DFT results

formula  symmetry  case  method  S at carrier concentration 1e+18 cm⁻³ and T = 900 K [μV/K]  S at carrier concentration 1e+19 cm⁻³ and T = 900 K [μV/K]  S at carrier concentration 1e+20 cm⁻³ and T = 900 K [μV/K]  S at carrier concentration 1e+21 cm⁻³ and T = 900 K [μV/K]
Ca4MgF10  I4/m  holes  HSE06 + SOC  871  673  475  279
ScNbS4  C2/m  electrons  HSE06 + SOC  -46  -120  -232  -88